First-principles data

[r2SCAN+U] V2TiO4(100) surface (space group Fd-3m) (remark: with the H2O split): adsorption energy of H2O on a metal or metalloid ion = -1.60 eV, adsorption energy of CO on a metal or metalloid ion less that of H2O = 0.29 eV
[r²SCAN] Cr2FeLi3O6(11-2) surface (space group C2/m): adsorption energy of H2O on a metal or metalloid ion = -0.84 eV, adsorption energy of CO on a metal or metalloid ion = -0.71 eV, adsorption energy of CO on a metal or metalloid ion less that of H2O = 0.12 eV
[r2SCAN+U] Ni2Te3O8(111) surface (space group C2/c): adsorption energy of H2O on a metal or metalloid ion = -0.93 eV, adsorption energy of NH3 on a metal or metalloid ion = -1.05 eV, adsorption energy of H2O on a metal or metalloid ion less that of NH3 = 0.12 eV
[r²SCAN] Sm2Mn2O7 (space group Fd-3m), (211) surface (remark: with the H2O split): adsorption energy of H2O on a metal or metalloid ion = -3.78 eV, adsorption energy of H2O on a metal or metalloid ion less that of NH3 = -2.18 eV